| Formula | Symmetry | System | Theory | Remark | Surface energy [J/m²] | measured |
|---|---|---|---|---|---|---|
| W$_{2}$O$_{7}$(0001) surface | R3 | - | r²SCAN | may be polar | 0.8 | - |
| Au$_{2}$Ir$_{2}$Ti$_{3}$C$_{2}$(0001) surface | P$\bar{3}$m1 | - | r²SCAN | - | 0.9 | - |
| NaSn$_{2}$O$_{6}$H$_{3}$(13$\bar{1}$) surface | Cm | - | r2SCAN+rVV10 | - | 1.0 | - |
| WBTe3 | P-3m1 | (0001) surface | r2SCAN+D4 | - | 0.1 | - |
| γ2-Zn$_{3}$Au(211) surface | - | - | r²SCAN | - | 1.0 | - |
| Cu$_{4}$LaP$_{3}$(112) surface | P4/nmm | - | r²SCAN | - | 0.7 | - |
| Ni$_{3}$CoSi$_{8}$(100) surface | Pm$\bar{3}$m | nonmagnetic calculation | r²SCAN | - | 1.9 | - |
| Ga$_{3}$ZnMgAg$_{2}$NaS$_{8}$(10$\bar{1}$) surface | P2 | - | r²SCAN | - | 0.5 | - |
| Zn$_{3}$Hf$_{3}$N(311) surface | Fd$\bar{3}$m | - | r2SCAN+rVV10 | - | 2.3 | - |
| Be$_{49}$C$_{17}$N$_{10}$(0001) surface | R3m | - | r²SCAN | - | 1.4 | - |
| MgTlLi$_{2}$SbSe$_{4}$(010) surface | Cm | - | r2SCAN+rVV10 | - | 0.5 | - |
| Al$_{3}$FeMnCrSi$_{3}$(001) surface | C2/m | nonmagnetic calculation | r²SCAN | - | 1.7 | - |
| Y$_{3}$NaGeS$_{3}$(100) surface | I4$_{1}$32 | - | r²SCAN | - | 0.6 | - |
| orthorhombic Ag2SO4 | Fddd | (010) surface | r²SCAN | - | 0.4 | - |
| ReGa$_{16}$In$_{7}$N$_{24}$(010) surface | Pm | - | r²SCAN | - | 1.3 | - |
| ScTiRu4AlSi | P4/mmm | (113) surface | r²SCAN | - | 2.3 | - |
| molybdic anhydride(101) surface | Pnma | - | r2SCAN+U | - | 0.2 | - |
| Ti2ZnAl | P4/mmm | (110) surface | GGA-PBEsol | - | 1.9 | - |
| Sn$_{2}$RbCsP$_{2}$(012) surface | Pmc2$_{1}$ | - | r²SCAN | - | 0.2 | - |
| magnesium aluminium oxide(11$\bar{2}$) surface | P2/c | - | r²SCAN | may be polar | 2.1 | MgAl2O4 (spinel, Fd-3m): mean surface energy = 1.8 J/m² (surface enthalpy, derived indirectly, oxide melt solution calorimetry) |
| Pt$_{3}$IrW$_{2}$V$_{2}$(116) surface | I$\bar{4}$m2 | - | r²SCAN | - | 2.8 | - |
| MgY$_{2}$Te$_{4}$(100) surface | Pnma | - | r2SCAN+rVV10 | - | 0.6 | - |
| Ti$_{7}$Ga$_{4}$O$_{16}$(0001) surface | R$\bar{3}$m | - | r²SCAN | - | 0.4 | - |
| Sn$_{2}$Ca$_{3}$GeTe$_{6}$(0001) surface | P$\bar{3}$m1 | - | r2SCAN+rVV10 | - | 0.4 | - |